Computed values

Compound & Symmetry & Method & Result \\
\hline
Sc4C2S & Cmcm & r2SCAN & bulk resistivity times mean free path along the axis where the product is largest 64.7 ×10⁻¹⁶ Ω m² \\
Zr6ON & P-31c & r2SCAN & Zr 4d partial density of states at the Fermi level per eV per Zr atom 0.79; O 2p partial density of states at the Fermi level per eV per O atom 0.041; N 2p partial density of states at the Fermi level per eV per N atom 0.077 \\
LuVF6 & C2/m & r²SCAN+U & average atomic basin volume of lutetium from Bader analysis 11.9 Å^3; average atomic basin volume of vanadium from Bader analysis 7.8 Å^3; average atomic basin volume of fluorine from Bader analysis 16.5 Å^3 \\
La3PtSe2 & Immm & r²SCAN+rVV10 & formation energy per atom -1.9 eV atom⁻¹ \\